r²SCAN predicts that orthorhombic IrRu$_2$W in #63 has a field gradient Vzz (Ir) of -8.96 ×10²¹ V/m², a field gradient's asymmetry (Ir) of 0.21, a quadrupole coupling size (Ir) of 177 MHz and a highest NQR line (Ir) of 89.0 MHz.
r²SCAN gives rhombohedral BBa$_2$Pt$_6$Sn in #166 a field gradient Vzz (B) of 0.11 ×10²¹ V/m², a quadrupole coupling size (B) of 0.106 MHz and a highest NQR line (B) of 0.053 MHz.